Computed values

HF attack on a Hf(OH)3-OHf(OH)3 cluster representing HfO2 with Hf–O bond rupture in aqueous medium (explicit solvation by 6 further H2O, 1 mol dm⁻³ etchant, mechanism in which the metal first coordinates the new ligand) was studied in PBE0-D3(BJ)/SMD//B3LYP-D4 (remark: this method missed its lab check; the change with temperature is unreliable; the metal has fewer neighbors than in many solids, so may react far more easily than its film; the metal may hold too few waters; ωB97M-V's barriers on metals are below measured ones; forms with a further bridge, which can be much lower, were left out), where its log10 of the Eyring rate constant per bond (s⁻¹) at 80 °C and 1 M etchant equals 4.7. the aqueous oxidation of the Si-H bond of Si(OH)3-H by ClO⁻ (3 further explicit waters, etchant at 1 mol/L, multistep oxidation) was studied in DLPNO-CCSD(T)/CBS//B3LYP-D4 plus ωB97M-V/SMD solvation (remark: this method missed its lab check; the change with temperature is unreliable; only the oxidant's O transfer was searched, and its Cl transfer may be much faster), where its log10 of the Eyring rate constant per bond (s⁻¹) at 80 °C and 1 M etchant equals 0.8. the aqueous cleavage of the Ge-H bond of Ge(GeH3)3-H (a cluster model of germanium) by water (helped by H3PO4) (3 further explicit waters, etchant at 1 mol/L, direct path with no adduct) was studied in PBE0-D3(BJ)/SMD//B3LYP-D4 (remark: this method missed its lab check; the change with temperature is unreliable; ωB97M-V's barriers for Ge and SiGe are far above those from measured etch rates), where its log10 of the Eyring rate constant per bond (s⁻¹) at 80 °C and 1 M etchant equals -11.0 and its log10 of the Eyring rate constant per bond (s⁻¹) at 160 °C and 1 M etchant equals -8.5. Sn-O bond breaking by HF(aq) plus H3O⁺(aq) in SnO2 modeled as a SnF3-OSn(OH)3 cluster (1 M pre-complexed etchant, +3 explicit H2O, new metal-ligand bond forms first) was studied in r²SCAN-D4/SMD//B3LYP-D4 (remark: this method missed its lab check; the change with temperature is unreliable; the metal has fewer neighbors than in many solids, so may react far more easily than its film; the metal may hold too few waters; ωB97M-V's barriers on metals are below measured ones; forms with a further bridge, which can be much lower, were left out), where its log10 of the pseudo-first-order Eyring rate constant per bond in s⁻¹ at 80 °C and 1 mol/L preassociated etchant equals 3.8.